DFT results

| Crystal | Symmetry | Case | Method | Change in volume [%] |
|---|---|---|---|---|
| intermetallic MnRu<sub>2</sub>Li | R-3m, rhombohedral | P = 12 GPa | GGA-PBEsol | -4.892 |
| iron cobalt aluminum carbide (Fe<sub>2</sub>CoAlC) | P4/mmm, tetragonal | P = 1.5 GPa | GGA-PBEsol | -0.621 |
| ZrSn<sub>3</sub>S<sub>5</sub>Te<sub>3</sub> | P3m1, trigonal | P = 0.5 GPa | r2SCAN+D3(BJ) | -1.736 |
| magnesium lanthanum tantalum oxide (Mg<sub>2</sub>LaTaO<sub>6</sub>) | R-3, rhombohedral | P = 7.5 GPa | r²SCAN | -4.153 |
| Zn4S3Te | R3m | at 4 GPa | HSE | -4.912 |
| NiZrGeAs | P4/nmm | at 4 GPa | GGA-PBEsol | -2.611 |
| CSe2 | P42/mnm | at 1 GPa | HSE06+D3 | -18.29 |
| chalcopyrite CdGeAs2 | I-42d | at 2 GPa | r²SCAN | -2.958 |